DFT results

Compound & Space group & Case & Theory & Result \\
\hline
baddeleyite-type HfO$_{2}$ & - & Pd at the Hf position & DD-RSH-CAM & distance from the Pd atom to its nearest neighbour, O (charge 0) 1.91 Å; displacement of the Pd atom from the lattice site (charge 0) 0.29 Å; distance from the Pd atom to its nearest neighbour, O (charge -1) 1.95 Å; displacement of the Pd atom from the lattice site (charge -1) 0.30 Å; distance from the Pd atom to its nearest neighbour, O (charge -2) 1.95 Å; displacement of the Pd atom from the lattice site (charge -2) 0.78 Å \\
β-Ga$_{2}$O$_{3}$ & C2/m & Pd interstitial & HSE06 & distance from the Pd atom to its nearest neighbour, O (charge +4) 1.95 Å; distance from the Pd atom to its nearest neighbour, O (charge +2) 1.94 Å; distance from the Pd atom to its nearest neighbour, O (charge +1) 1.98 Å; distance from the Pd atom to its nearest neighbour, O (charge 0) 1.97 Å \\